| Formula | Case | Theory | Remark | Result |
|---|---|---|---|---|
| the reaction HCOOH* → CHOH* + O* on Ir(211) precovered with 1.6 acac per nm² | 1.82 nm² cell, acac: acetylacetonate | harmonic transition-state theory on rev-vdW-DF2 | this method missed its lab check on clean surfaces' barriers; the layer has a lower arrangement that the search missed; counts from the reactant's rearranged layer; the top may be too high, as its layer is in a higher form than the reactant's; the search may have missed a lower arrangement of the layer; any barrier to entering the layer is left out | log10(sr) at 300 °C, with sr the reactive sticking coefficient without blocking by the layer -2.4 |
| the reaction Ni(CH2CHCH2)(Cp)* → Ni(Cp)* + CH2CHCH2* on Al/Ni-terminated NiAl(110) precovered with 12.8 Al per nm² | 0.94 nm² cell | harmonic transition-state theory on rev-vdW-DF2 | this method missed its lab check on clean surfaces' barriers; the barrier may be far too high, as the path may not begin at the reactant's lowest pose; the surface itself rearranges; may be too fast, as any rise to the separated fragments isn't counted | log10 of the probability of reaction per surface impingement from the gas at 300 °C -1.3 |
| elementary step SiHCl₃* → SiCl₃* + H* on CoSi(100) (Co/Si termination, CO precoverage 3.4 nm⁻²) | surface cell area 1.17 nm² | harmonic transition-state theory on rev-vdW-DF2 | this method missed its lab check on clean surfaces' barriers; an earlier saddle may be higher; may be too fast, as any rise to the separated fragments isn't counted | log10(sr) at 300 °C, with sr the reactive sticking coefficient without blocking by the layer 0.0 |
| reaction H2* → 2 H* on Al-terminated γ-TiAl(110) precovered with 7.3 I per nm² | surface cell area 1.37 nm² | harmonic transition-state theory on rev-vdW-DF2 | this method missed its lab check on clean surfaces' barriers; the surface itself rearranges; counts from the reactant's rearranged layer; the search may have missed a lower arrangement of the layer; may include a further rebuilding of the surface; the saddle is mainly another motion than the bond's breaking | log10(sr) at 300 °C, with sr the reactive sticking coefficient without blocking by the layer -8.5 |